Simulation summary

Calculations on Ni at the Σ9 (221)[1-10] symmetric tilt grain boundary in fcc Rh (substituting for Rh, 2.31 solute atoms per nm²) with r2SCAN meta-GGA (remark: the functionals differ on the solute's moment) yield a magnetic moment at the Ni solute site of 0.84 Bohr magnetons.